Formula	Symmetry	Case	Theory	Remark	E$_{form}$ [eV]
In$_{4}$NPAs$_{2}$	P$\bar{4}$2m, #111	neutral N vacancy defect, 32-atom supercell, referenced to the pure elements	hybrid DFT (HSE06)	doubtful: it includes the strain energy of another functional's geometry	1.0
Hf3PtSe8	P-3m1	neutral Se vacancy (site 4 of 4), 36-atom cell, from the pure elements	r2SCAN+D3(BJ)	-	4.2